Calculated properties

According to an independent-particle absorption spectrum (r2SCAN+rVV10, shifted to HSE06's gap), YScCl$_3$ (C2/m) (gap: HSE06, wavelength: 1550, thickness: 500) (remark: on HSE06's gap) has an absorption coefficient at 1550 nm of 0.00 per μm, a limiting solar efficiency of a film 500 nm thick of 32.0 %, a refractive index at 1550 nm of 2.93 and a birefringence at 1550 nm of 0.225.

According to an independent-particle absorption spectrum (r2SCAN+rVV10, shifted to HSE06's gap), Cs$_2$CdGe$_4$ (Imm2) (gap: HSE06, wavelength: 1550, thickness: 500) (remark: on HSE06's gap) has an absorption coefficient at 1550 nm of 0.00 per μm, a limiting solar efficiency of a film 500 nm thick of 14.6 %, a refractive index at 1550 nm of 2.78 and a birefringence at 1550 nm of 0.671.